Crystal	System	Functional	Remark	Thermodynamic energy threshold E$_{thr}$ at 0 K [eV]
the gas-phase dissociative ionization e⁻ + CF3CHF → CF3CF + H⁺ + 2 e⁻	parent molecule: 1,2,2,2-tetrafluoroethyl radical	CCSD(T)//ωB97X-D3(BJ)	not checked against measurements	17.66
the gas-phase dissociative electron attachment e⁻ + AsClBr → AsBr⁻ + Cl	-	B2GP-PLYP-D3(BJ)//ωB97X-D3(BJ)	not checked against measurements	1.76
dissociative electron ionization of gaseous CF$_3$CH$_2$CHF$_2$ to CHF$_2$, rearranged CF$_3$CH$_2$⁺ and 2e⁻	parent molecule: 1,1,1,3,3-pentafluoropropane	ωB97M-V//ωB97X-D3(BJ)	-	12.94
the gas-phase dissociative ionization e⁻ + Ni(CO)3(OH2) → Ni(CO)2(OH2) + CO⁺ + 2 e⁻	-	PBE0-D3(BJ)//ωB97X-D3(BJ)	not checked against measurements	15.12
gas-phase dissociative electron attachment e⁻ + SiMe3I → SiMe3 + I⁻	-	PBE0-D3(BJ)//ωB97X-D3(BJ)	not checked against measurements	0.52
dissociative electron attachment to gas-phase PtO$_2$ yielding O⁻ and PtO	-	PBE0-D3(BJ)//ωB97X-D3(BJ)	not checked against measurements	3.10
process e⁻ + B$_2$(OH)$_4$ → HOBB(OH)$_2$ + OH⁻ (dissociative attachment, gas phase)	parent molecule: tetrahydroxydiboron	ωB97M-V//ωB97X-D3(BJ)	not checked against measurements	4.63
dissociative electron attachment to gas-phase CF$_2$ClI yielding F⁻ and CFClI	-	PBE0-D3(BJ)//ωB97X-D3(BJ)	not checked against measurements	1.43
gas-phase dissociative ionization e⁻ + Nb(NtBu)Cl3 → NbCl3⁺ + NtBu + 2 e⁻	-	B2GP-PLYP-D3(BJ)//ωB97X-D3(BJ)	not checked against measurements	14.04
gas-phase dissociative electron attachment e⁻ + n-C5H12 → nPr⁻ + C2H5	parent molecule: pentane	CCSD(T)//ωB97X-D3(BJ)	not checked against measurements	3.75
gas-phase dissociative ionization e⁻ + RhMeF → RhF⁺ + CH3 + 2 e⁻	-	r2SCAN-D4//ωB97X-D3(BJ)	not checked against measurements	11.28
the gas-phase dissociative ionization e⁻ + GeBrI3 → GeBrI2⁺ + I + 2 e⁻	-	ωB97M-V//ωB97X-D3(BJ)	not checked against measurements	10.02